Computed values

Formula  Case  Method  Remark  ¹¹⁵In quadrupolar coupling constant C_Q [MHz]  Quadrupole asymmetry parameter η
amorphous In2O3  In atom (neighbours O at 2.10, 2.14, 2.18, 2.27, 2.32 and 2.39 Å; nearest metal In at 3.15 Å; 2.4 Å from the defect) at interstitial H (charge +1; as a hydroxyl; nearest metals In at 2.4 Å, In at 2.7 Å, In at 2.8 Å, In at 2.9 Å and In at 3.7 Å)  LAK on r2SCAN geometries  such values missed their lab check, which had only other elements; a learned potential made the glass  -211  0.41